Computed values

formula; symmetry; method; K/μ; longitudinal sound velocity [km/s]; speed of sound (transverse waves) [km/s]; average speed of sound [km/s]; T_Debye [K]; minimum lattice thermal conductivity κ_min [W/m·K]
grumiplucite (Bi2HgS4); C2/m; r²SCAN+rVV10; 2.47; 2.83; 1.45; 1.63; 165; 0.37